DFT results

With DFT-r2SCAN, we obtain for an isolated Pd solute atom in PdCo7Si16 (#225) a dopant heat of solution ΔH_sol of -0.73 eV, a dopant solution energy at the solubility limit of 0.30 eV and a volume change per dopant atom of 8.3 Å3.
Calculations on CsAlO2 (Fd-3m) with DFT-PBEsol yield a density of 4.77 g/cm3.
In experiments on ZrGeTe (P4/nmm), the density is 7.66 g/cm³ (tetragonal, X-ray density). With r2SCAN+rVV10, we obtain for ZrGeTe (#129) a density of 7.07 g/cm3, an E_compound − E_competing phases of -59 meV/atom, a cohesive energy (E_coh) of 5.10 eV atom⁻¹ and a total DOS at the Fermi energy of 0.18 per eV per atom.
Calculations on CuHfGe (210) (#62) with learned potential, on a structure that it relaxed and DFT didn't yield a CO adsorption energy from a machine learning potential (structure relaxed with that potential, not DFT) of -1.04 eV.
With DFT-r2SCAN, we obtain for GaCo3Nb2 (#194) a net spin moment of 1.1 μB per atom.
Calculations on Bi4In4Ba3 (#12) with r2SCAN+rVV10 yield a shear modulus G of 21 GPa and an elastic modulus (E) of 53 GPa.
Calculations on Tl3AsSe4 (Pnma) with G₀W₀@r2SCAN yield a computed G₀W₀ gap of 1.63 eV.
Calculations on U2RhGe2 (C2/m) with DFT-r2SCAN (remark: the magnetic order is undecided) yield a net spin moment of 0.0 μB per atom.